Relaxed structures from a DFT study of Co on Si's site near the interface of pseudomorphic Si0.75Ge0.25 on Si(001)

They can include metastable forms and reference structures, such as a clean host or a free molecule. Learned potentials proposed many of the starting structures, and made any amorphous part.

A periodic cell (CoGe30Si209, charge -1), relaxed in r2SCAN:
240
Lattice="12.174 0 0 0 12.174 0 0 0 32.9198" pbc="T T T"
Si 7.92 0.595 0.693
Si 11.569 1.85 0.697
Si 3.043 3.027 0.715
Si 6.686 4.283 0.696
Ge 10.349 5.472 0.72
Si 1.834 6.679 0.712
Si 5.475 7.92 0.711
Ge 9.126 9.13 0.718
Ge 0.634 10.304 0.694
Si 4.277 11.558 0.718
Ge 0.023 0.021 2.091
Si 3.671 1.209 2.083
Ge 7.32 2.439 2.09
Si 10.978 3.629 2.111
Si 2.417 4.846 2.067
Si 6.115 6.104 2.064
Si 9.759 7.306 2.126
Si 1.239 8.475 2.112
Si 4.867 9.732 2.094
Si 8.482 10.974 2.093
Ge 4.26 5.488 3.447
Si 7.923 6.703 3.448
Si 1.879 0.598 3.468
Si 5.481 1.789 3.468
Si 9.176 3.023 3.485
Si 0.615 4.267 3.465
Si 11.592 7.89 3.483
Si 3.05 9.125 3.472
Si 6.684 10.343 3.469
Ge 10.319 11.561 3.501
Si 7.314 8.509 4.805
Si 10.989 9.707 4.838
Si 2.478 10.962 4.83
Si 6.103 12.167 4.846
Si 9.739 1.235 4.9
Ge 1.233 2.423 4.867
Ge 4.885 3.617 4.885
Ge 8.549 4.871 4.864
Si 0.021 6.071 4.861
Si 3.627 7.311 4.85
Si 7.907 0.626 6.228
Si 1.838 6.672 6.234
Ge 5.497 7.873 6.216
Ge 9.159 9.072 6.218
Ge 0.635 10.359 6.237
Si 4.274 11.599 6.205
Si 11.566 1.809 6.269
Si 3.046 3.037 6.291
Si 6.724 4.239 6.272
Si 10.404 5.455 6.26
Si 3.67 1.206 7.623
Si 7.325 2.421 7.625
Si 11.001 3.634 7.632
Si 2.45 4.867 7.632
Si 6.101 6.041 7.633
Si 9.757 7.24 7.633
Si 1.226 8.488 7.594
Ge 4.898 9.775 7.61
Ge 8.558 10.966 7.629
Si 0.024 0.022 7.661
Si 1.857 0.628 9.016
Si 5.492 1.826 8.979
Si 9.174 3.001 8.973
Si 0.64 4.255 9.019
Si 4.282 5.431 8.997
Si 7.933 6.639 8.975
Ge 11.592 7.893 9.033
Ge 3.022 9.133 9.008
Si 6.727 10.339 9.012
Si 10.399 11.563 9.04
Si 8.56 4.817 10.31
Ge 6.127 0.005 10.393
Si 9.758 1.204 10.383
Si 1.296 2.462 10.393
Si 4.891 3.615 10.372
Si 0.082 6.056 10.43
Ge 3.675 7.259 10.412
Ge 7.323 8.482 10.386
Si 10.971 9.745 10.427
Si 2.395 10.972 10.389
Si 6.769 4.207 11.664
Ge 10.348 5.497 11.743
Si 7.966 0.616 11.796
Ge 11.62 1.801 11.762
Si 3.088 3.093 11.806
Si 5.518 7.807 11.807
Si 9.143 9.142 11.784
Si 0.623 10.324 11.787
Ge 4.234 11.544 11.79
Si 1.883 6.628 11.856
Si 3.639 1.238 13.149
Si 7.34 2.452 13.12
Si 6.027 5.882 13.078
Si 9.665 7.311 13.147
Si 1.248 8.496 13.137
Ge 11.025 3.676 13.199
Ge 4.87 9.648 13.196
Si 8.526 10.953 13.156
Si 0.026 12.127 13.172
Si 2.721 4.918 13.303
Si 1.847 0.568 14.523
Ge 5.458 1.938 14.539
Si 9.117 3.089 14.53
Si 0.764 4.295 14.517
Co 4.383 5.712 14.531
Si 7.816 6.665 14.489
Ge 11.536 7.923 14.509
Si 6.707 10.367 14.549
Si 10.351 11.553 14.516
Si 3.023 9.015 14.592
Si 4.761 3.93 15.766
Si 6.058 0.023 15.897
Ge 9.71 1.227 15.9
Ge 1.234 2.425 15.917
Si 8.482 4.897 15.895
Ge 0.013 6.062 15.938
Si 7.255 8.5 15.884
Si 10.924 9.758 15.917
Si 2.432 10.909 15.893
Si 3.558 7.145 15.99
Si 6.623 4.311 17.218
Si 7.855 0.61 17.284
Si 11.547 1.84 17.3
Si 3.093 3.114 17.253
Si 10.298 5.471 17.277
Si 5.419 7.912 17.259
Si 9.085 9.121 17.253
Si 0.586 10.362 17.269
Si 4.237 11.573 17.259
Si 1.776 6.74 17.395
Si 12.155 0.01 18.639
Si 3.646 1.251 18.606
Si 7.25 2.471 18.598
Si 10.923 3.663 18.648
Si 6.066 6.111 18.633
Si 9.713 7.312 18.633
Si 4.847 9.751 18.628
Si 8.487 10.953 18.628
Si 2.409 4.874 18.668
Si 1.161 8.572 18.692
Si 1.818 0.634 19.98
Si 5.458 1.84 19.991
Si 9.082 3.055 19.982
Si 0.578 4.268 20.013
Si 4.245 5.493 20.005
Si 7.888 6.709 19.999
Si 11.515 7.936 20.024
Si 3.025 9.157 20.007
Si 6.668 10.355 19.999
Si 10.319 11.568 19.989
Si 9.706 1.226 21.345
Si 6.071 0.015 21.355
Si 1.194 2.441 21.362
Si 4.852 3.663 21.36
Si 8.499 4.88 21.357
Si 12.149 6.101 21.366
Si 3.633 7.321 21.361
Si 7.282 8.533 21.363
Si 10.916 9.758 21.378
Si 2.422 10.985 21.358
Si 7.894 0.616 22.722
Si 11.537 1.83 22.713
Si 3.024 3.054 22.719
Si 6.678 4.268 22.723
Si 10.326 5.484 22.723
Si 1.807 6.709 22.721
Si 5.458 7.924 22.725
Si 9.099 9.145 22.737
Si 0.59 10.364 22.716
Si 4.247 11.584 22.722
Si 12.152 0.01 24.083
Si 3.637 1.232 24.085
Si 7.291 2.443 24.084
Si 10.94 3.657 24.081
Si 2.418 4.88 24.081
Si 6.072 6.096 24.084
Si 9.72 7.311 24.085
Si 1.201 8.537 24.08
Si 4.854 9.753 24.082
Si 8.499 10.97 24.095
Si 1.81 0.619 25.442
Si 5.466 1.833 25.446
Si 9.118 3.046 25.447
Si 0.595 4.267 25.442
Si 4.247 5.484 25.443
Si 7.899 6.699 25.448
Si 11.551 7.92 25.443
Si 3.029 9.141 25.442
Si 10.333 11.572 25.45
Si 6.676 10.356 25.452
Si 6.072 0.008 26.811
Si 9.73 1.224 26.813
Si 1.208 2.444 26.808
Si 4.86 3.659 26.806
Si 8.51 4.871 26.808
Si 12.163 6.093 26.806
Si 3.641 7.313 26.801
Si 7.295 8.527 26.807
Si 10.946 9.744 26.808
Si 2.423 10.967 26.804
Si 7.902 0.611 28.171
Si 11.56 1.833 28.173
Si 3.038 3.048 28.169
Si 6.685 4.261 28.171
Si 10.338 5.477 28.168
Si 1.82 6.701 28.165
Si 5.47 7.913 28.163
Si 9.122 9.134 28.17
Si 0.603 10.352 28.167
Si 4.248 11.571 28.172
Si 0.001 0.004 29.53
Si 3.647 1.225 29.536
Si 7.295 2.434 29.535
Si 10.953 3.657 29.539
Si 2.433 4.876 29.528
Si 6.075 6.087 29.529
Si 9.73 7.303 29.526
Si 1.217 8.527 29.529
Si 4.868 9.738 29.523
Si 8.517 10.961 29.533
Si 1.826 0.609 30.897
Si 5.473 1.826 30.904
Si 9.123 3.04 30.895
Si 0.615 4.264 30.893
Si 4.255 5.479 30.9
Si 7.901 6.695 30.886
Si 11.562 7.907 30.88
Si 3.052 9.124 30.89
Si 6.69 10.348 30.89
Si 10.35 11.572 30.888
Si 8.498 4.866 32.243
Si 0.021 6.096 32.249
Si 7.278 8.514 32.246
Si 10.956 9.734 32.224
Si 2.476 10.959 32.244
Si 9.745 1.217 32.263
Si 1.222 2.437 32.258
Si 4.86 3.653 32.268
Si 3.652 7.303 32.27
Si 6.09 12.169 32.261

A periodic cell (CoGe30Si209, charge +1, net moment 4 μB), relaxed in r2SCAN:
240
Lattice="12.174 0 0 0 12.174 0 0 0 32.9198" pbc="T T T"
Si 7.914 0.598 0.688
Si 11.563 1.853 0.694
Si 3.039 3.033 0.713
Si 6.681 4.286 0.692
Ge 10.344 5.473 0.716
Si 1.829 6.684 0.71
Si 5.469 7.924 0.707
Ge 9.121 9.133 0.714
Ge 0.627 10.308 0.691
Si 4.268 11.565 0.714
Ge 0.009 0.027 2.089
Si 3.657 1.216 2.083
Ge 7.308 2.444 2.087
Si 10.966 3.633 2.11
Si 2.405 4.852 2.065
Si 6.103 6.109 2.058
Si 9.747 7.309 2.121
Si 1.226 8.481 2.109
Si 4.852 9.739 2.086
Si 8.469 10.978 2.088
Ge 4.251 5.493 3.442
Si 7.912 6.707 3.44
Si 1.864 0.605 3.467
Si 5.47 1.794 3.463
Si 9.162 3.023 3.48
Si 0.604 4.272 3.463
Si 11.58 7.891 3.478
Si 3.039 9.132 3.466
Si 6.667 10.35 3.459
Ge 10.305 11.563 3.495
Si 6.084 -0.001 4.842
Si 3.609 7.318 4.844
Si 7.288 8.517 4.791
Si 10.969 9.709 4.831
Si 2.461 10.97 4.826
Si 9.716 1.237 4.898
Ge 1.21 2.431 4.87
Ge 4.868 3.624 4.88
Ge 8.53 4.876 4.856
Si 0.003 6.077 4.86
Si 7.884 0.628 6.229
Si 1.824 6.679 6.229
Ge 5.481 7.877 6.208
Ge 9.129 9.079 6.201
Ge 0.619 10.362 6.225
Si 4.259 11.608 6.203
Si 11.537 1.815 6.267
Si 3.031 3.042 6.285
Si 6.709 4.245 6.265
Si 10.382 5.46 6.253
Si 12.171 0.022 7.647
Si 3.653 1.217 7.622
Si 7.303 2.432 7.623
Si 10.963 3.643 7.633
Si 2.429 4.874 7.626
Si 6.078 6.048 7.628
Si 9.712 7.251 7.613
Si 1.206 8.497 7.587
Ge 4.877 9.78 7.601
Ge 8.529 10.964 7.627
Si 1.834 0.625 8.996
Si 5.476 1.841 8.98
Si 9.137 3.016 8.988
Si 0.614 4.26 9
Si 4.263 5.437 8.991
Si 7.903 6.64 8.979
Ge 11.544 7.916 8.992
Ge 3.008 9.141 9.005
Si 6.702 10.333 9.018
Si 10.375 11.566 9.029
Si 8.504 4.83 10.34
Ge 6.111 0.016 10.383
Si 9.736 1.208 10.372
Si 1.26 2.457 10.367
Si 4.872 3.635 10.379
Si 0.007 6.079 10.366
Ge 3.651 7.263 10.408
Ge 7.294 8.474 10.402
Si 10.942 9.752 10.416
Si 2.376 10.983 10.383
Si 6.711 4.235 11.729
Ge 10.321 5.503 11.734
Si 7.956 0.615 11.788
Ge 11.599 1.8 11.75
Si 3.057 3.075 11.772
Si 1.782 6.68 11.768
Si 5.473 7.82 11.836
Si 9.128 9.143 11.788
Si 0.602 10.338 11.774
Ge 4.223 11.57 11.779
Si 7.336 2.446 13.121
Si 2.488 4.927 13.135
Si 9.682 7.32 13.147
Si 1.228 8.518 13.126
Si 3.62 1.254 13.154
Ge 10.977 3.668 13.179
Si 6.064 5.964 13.175
Ge 4.865 9.688 13.195
Si 8.523 10.961 13.157
Si 0.011 12.136 13.165
Si 1.837 0.574 14.517
Ge 5.485 1.866 14.532
Si 9.107 3.074 14.538
Si 0.69 4.284 14.513
Co 4.243 5.491 14.525
Si 7.876 6.675 14.528
Ge 11.544 7.936 14.514
Si 10.354 11.552 14.518
Si 3.011 9.067 14.568
Si 6.723 10.354 14.552
Ge 9.728 1.223 15.907
Ge 1.249 2.434 15.906
Si 4.925 3.767 15.902
Si 8.522 4.885 15.916
Ge 0.022 6.074 15.935
Si 3.625 7.224 15.913
Si 7.295 8.509 15.898
Si 10.937 9.766 15.923
Si 2.429 10.932 15.898
Si 6.086 12.163 15.918
Si 7.888 0.597 17.3
Si 11.573 1.839 17.305
Si 3.102 3.097 17.266
Si 6.724 4.266 17.303
Si 10.332 5.468 17.296
Si 1.843 6.721 17.334
Si 5.465 7.895 17.252
Si 9.118 9.124 17.273
Si 0.603 10.36 17.274
Si 4.253 11.559 17.264
Si 0.002 0.007 18.645
Si 3.672 1.235 18.619
Si 6.092 6.097 18.645
Si 9.737 7.308 18.643
Si 4.863 9.732 18.628
Si 8.514 10.947 18.646
Si 7.316 2.432 18.659
Si 10.955 3.657 18.66
Si 2.444 4.878 18.66
Si 1.203 8.548 18.661
Si 1.839 0.627 19.991
Si 5.483 1.83 20.008
Si 9.138 3.04 20.021
Si 0.614 4.267 20.012
Si 4.272 5.487 20.013
Si 7.914 6.705 20.009
Si 11.557 7.921 20.012
Si 3.044 9.142 20.006
Si 6.687 10.344 20.002
Si 10.347 11.565 20.003
Si 6.087 0.001 21.365
Si 9.743 1.214 21.374
Si 1.219 2.439 21.366
Si 4.872 3.658 21.369
Si 8.521 4.875 21.368
Si 0 6.095 21.368
Si 3.651 7.314 21.368
Si 7.301 8.528 21.372
Si 10.951 9.746 21.372
Si 2.442 10.974 21.36
Si 7.914 0.609 22.729
Si 11.571 1.827 22.73
Si 3.046 3.051 22.728
Si 6.699 4.265 22.73
Si 10.349 5.483 22.727
Si 1.827 6.704 22.728
Si 5.477 7.919 22.73
Si 9.127 9.138 22.733
Si 0.613 10.359 22.721
Si 4.264 11.575 22.729
Si 0.002 0.004 24.091
Si 3.652 1.226 24.089
Si 7.305 2.438 24.088
Si 10.957 3.657 24.087
Si 2.433 4.877 24.087
Si 6.085 6.092 24.089
Si 9.738 7.31 24.088
Si 1.217 8.533 24.085
Si 4.868 9.747 24.089
Si 8.52 10.963 24.095
Si 5.48 1.831 25.449
Si 9.133 3.046 25.449
Si 0.609 4.268 25.448
Si 4.261 5.483 25.448
Si 7.915 6.699 25.448
Si 11.566 7.921 25.447
Si 3.043 9.139 25.447
Si 1.828 0.616 25.451
Si 6.694 10.352 25.452
Si 10.35 11.571 25.452
Si 6.083 0.006 26.811
Si 9.739 1.224 26.814
Si 1.216 2.443 26.811
Si 4.868 3.657 26.808
Si 8.518 4.871 26.809
Si 12.171 6.094 26.809
Si 3.649 7.311 26.805
Si 7.304 8.525 26.809
Si 10.955 9.745 26.811
Si 2.434 10.965 26.81
Si 7.91 0.612 28.17
Si 11.568 1.834 28.174
Si 3.046 3.049 28.17
Si 6.694 4.261 28.171
Si 10.346 5.479 28.169
Si 1.827 6.702 28.167
Si 5.478 7.914 28.164
Si 9.13 9.136 28.17
Si 0.611 10.353 28.169
Si 4.259 11.57 28.173
Si 0.003 0.006 29.53
Si 3.65 1.226 29.535
Si 7.297 2.436 29.534
Si 10.954 3.659 29.538
Si 2.435 4.878 29.528
Si 6.077 6.088 29.528
Si 9.731 7.305 29.526
Si 1.218 8.529 29.53
Si 4.87 9.74 29.524
Si 8.518 10.963 29.532
Si 1.827 0.612 30.895
Si 5.475 1.829 30.902
Si 9.125 3.042 30.893
Si 0.617 4.267 30.892
Si 4.257 5.482 30.898
Si 7.903 6.698 30.884
Si 11.564 7.91 30.879
Si 3.053 9.127 30.889
Si 6.691 10.351 30.889
Si 10.35 11.575 30.886
Si 8.493 4.869 32.24
Si 0.016 6.099 32.248
Si 7.272 8.518 32.243
Si 10.949 9.739 32.223
Si 2.469 10.964 32.242
Si 6.084 0 32.26
Si 9.74 1.221 32.261
Si 1.218 2.442 32.257
Si 4.855 3.657 32.266
Si 3.646 7.306 32.267

A periodic cell (CoGe30Si209, charge -1, net moment 2 μB), relaxed in r2SCAN:
240
Lattice="12.174 0 0 0 12.174 0 0 0 32.9198" pbc="T T T"
Si 7.914 0.599 0.692
Si 11.563 1.853 0.697
Si 3.038 3.032 0.715
Si 6.68 4.286 0.695
Ge 10.343 5.474 0.72
Si 1.829 6.684 0.713
Si 5.469 7.925 0.71
Ge 9.121 9.134 0.718
Ge 0.628 10.309 0.695
Si 4.269 11.564 0.717
Ge 0.013 0.025 2.092
Si 3.66 1.214 2.084
Ge 7.31 2.442 2.088
Si 10.968 3.632 2.111
Si 2.407 4.85 2.067
Si 6.105 6.107 2.061
Si 9.749 7.309 2.125
Si 1.229 8.48 2.113
Si 4.855 9.738 2.09
Si 8.472 10.977 2.091
Ge 4.249 5.495 3.446
Si 7.91 6.709 3.444
Si 1.865 0.608 3.47
Si 5.47 1.797 3.467
Si 9.162 3.027 3.484
Si 0.603 4.274 3.466
Si 11.579 7.895 3.482
Si 3.039 9.134 3.471
Si 6.668 10.353 3.464
Ge 10.306 11.567 3.501
Si 6.088 0.001 4.845
Si 3.612 7.319 4.849
Si 7.291 8.517 4.795
Si 10.972 9.71 4.836
Si 2.465 10.972 4.83
Si 9.72 1.24 4.9
Ge 1.213 2.431 4.872
Ge 4.869 3.624 4.884
Ge 8.531 4.876 4.86
Si 0.004 6.077 4.863
Si 7.887 0.635 6.231
Si 1.822 6.683 6.233
Ge 5.479 7.883 6.214
Ge 9.129 9.084 6.205
Ge 0.619 10.367 6.23
Si 4.261 11.613 6.207
Si 11.539 1.819 6.272
Si 3.03 3.047 6.291
Si 6.707 4.25 6.271
Si 10.381 5.464 6.258
Si 3.655 1.221 7.626
Si 7.304 2.434 7.627
Si 10.965 3.644 7.636
Si 2.43 4.877 7.63
Si 6.079 6.05 7.633
Si 9.713 7.254 7.617
Si 1.208 8.501 7.592
Ge 4.88 9.786 7.608
Ge 8.534 10.971 7.629
Si 0.002 0.026 7.653
Si 1.835 0.633 9.003
Si 5.475 1.847 8.987
Si 9.136 3.023 8.992
Si 0.612 4.265 9.006
Si 4.261 5.444 8.998
Si 7.904 6.647 8.982
Ge 11.543 7.92 8.997
Ge 3.007 9.146 9.009
Si 6.705 10.344 9.019
Si 10.375 11.573 9.034
Si 8.5 4.833 10.343
Ge 6.113 0.02 10.39
Si 9.737 1.214 10.378
Si 1.267 2.463 10.374
Si 4.869 3.638 10.386
Si 0.009 6.083 10.372
Ge 3.653 7.27 10.414
Ge 7.293 8.485 10.4
Si 10.946 9.757 10.42
Si 2.38 10.989 10.387
Si 6.707 4.248 11.733
Ge 10.319 5.507 11.737
Si 7.953 0.624 11.795
Ge 11.599 1.809 11.754
Si 3.048 3.099 11.784
Si 1.785 6.676 11.773
Si 5.486 7.814 11.833
Si 9.126 9.147 11.787
Si 0.603 10.343 11.778
Ge 4.221 11.577 11.789
Si 7.328 2.455 13.125
Si 1.235 8.519 13.124
Si 3.624 1.268 13.156
Ge 10.985 3.675 13.188
Si 2.543 4.964 13.165
Si 6.008 5.95 13.19
Si 9.673 7.321 13.151
Ge 4.865 9.682 13.192
Si 8.523 10.963 13.158
Si 0.015 12.141 13.167
Si 1.84 0.578 14.519
Ge 5.475 1.894 14.545
Si 9.104 3.081 14.534
Si 0.711 4.296 14.501
Co 4.262 5.479 14.529
Si 7.852 6.67 14.51
Ge 11.543 7.936 14.507
Si 10.353 11.556 14.516
Si 3.018 9.046 14.574
Si 6.717 10.355 14.551
Ge 9.727 1.228 15.905
Ge 1.258 2.444 15.905
Si 4.906 3.821 15.893
Si 8.511 4.89 15.911
Ge 0.026 6.072 15.931
Si 3.63 7.166 15.883
Si 7.285 8.502 15.893
Si 10.937 9.765 15.918
Si 2.436 10.924 15.888
Si 6.08 12.172 15.91
Si 5.442 7.889 17.239
Si 7.882 0.597 17.294
Si 11.576 1.842 17.296
Si 3.118 3.091 17.268
Si 6.716 4.263 17.299
Si 10.328 5.468 17.285
Si 1.848 6.721 17.325
Si 9.111 9.12 17.262
Si 0.604 10.359 17.267
Si 4.252 11.557 17.261
Si 0.003 0.006 18.639
Si 3.665 1.229 18.619
Si 6.092 6.099 18.636
Si 9.735 7.306 18.636
Si 4.865 9.726 18.619
Si 8.511 10.944 18.638
Si 7.314 2.434 18.654
Si 10.953 3.657 18.653
Si 2.441 4.873 18.654
Si 1.205 8.543 18.654
Si 1.836 0.62 19.989
Si 5.48 1.825 20.002
Si 9.136 3.037 20.016
Si 0.612 4.266 20.006
Si 4.269 5.484 20.005
Si 7.91 6.704 20.003
Si 11.556 7.921 20.005
Si 3.044 9.141 19.999
Si 6.684 10.341 19.996
Si 10.345 11.563 19.994
Si 9.744 1.21 21.369
Si 1.218 2.436 21.361
Si 4.872 3.654 21.363
Si 8.521 4.873 21.362
Si 12.173 6.093 21.363
Si 3.652 7.311 21.361
Si 7.301 8.525 21.367
Si 10.949 9.743 21.366
Si 2.439 10.967 21.359
Si 6.088 12.172 21.36
Si 7.913 0.605 22.724
Si 11.57 1.822 22.726
Si 3.044 3.047 22.722
Si 6.697 4.261 22.725
Si 10.347 5.481 22.723
Si 1.826 6.701 22.723
Si 5.476 7.916 22.726
Si 9.125 9.136 22.73
Si 0.609 10.353 22.718
Si 4.262 11.57 22.724
Si 0.002 0 24.089
Si 3.652 1.222 24.085
Si 7.306 2.434 24.084
Si 10.957 3.652 24.084
Si 2.433 4.873 24.083
Si 6.086 6.088 24.085
Si 9.738 7.306 24.085
Si 1.216 8.527 24.083
Si 4.869 9.743 24.086
Si 8.519 10.959 24.093
Si 1.827 0.612 25.448
Si 5.479 1.827 25.446
Si 9.131 3.042 25.446
Si 0.608 4.263 25.446
Si 4.26 5.479 25.445
Si 7.913 6.695 25.446
Si 11.564 7.916 25.446
Si 3.042 9.135 25.445
Si 6.692 10.349 25.45
Si 10.348 11.568 25.451
Si 6.083 0.001 26.81
Si 9.74 1.22 26.813
Si 1.217 2.439 26.809
Si 4.869 3.653 26.806
Si 8.519 4.867 26.808
Si 12.172 6.089 26.808
Si 3.65 7.306 26.803
Si 7.305 8.521 26.808
Si 10.956 9.74 26.81
Si 2.435 10.96 26.809
Si 7.909 0.609 28.17
Si 11.567 1.831 28.173
Si 3.045 3.046 28.169
Si 6.692 4.258 28.17
Si 10.345 5.475 28.168
Si 1.826 6.699 28.167
Si 5.477 7.91 28.164
Si 9.13 9.132 28.171
Si 0.61 10.35 28.169
Si 4.258 11.567 28.173
Si 0.004 0.002 29.53
Si 3.651 1.222 29.535
Si 7.298 2.432 29.535
Si 10.956 3.655 29.539
Si 2.436 4.874 29.529
Si 6.078 6.084 29.529
Si 9.733 7.301 29.527
Si 1.22 8.525 29.53
Si 4.872 9.735 29.524
Si 8.521 10.96 29.533
Si 1.827 0.61 30.896
Si 5.474 1.827 30.904
Si 9.124 3.04 30.895
Si 0.615 4.265 30.894
Si 4.256 5.48 30.9
Si 7.902 6.696 30.886
Si 11.563 7.908 30.88
Si 3.053 9.125 30.891
Si 6.691 10.349 30.89
Si 10.351 11.573 30.888
Si 8.495 4.866 32.242
Si 0.018 6.097 32.25
Si 7.275 8.515 32.246
Si 10.953 9.735 32.224
Si 2.471 10.96 32.243
Si 9.742 1.218 32.263
Si 1.219 2.438 32.258
Si 4.857 3.654 32.267
Si 3.649 7.304 32.27
Si 6.086 12.17 32.261
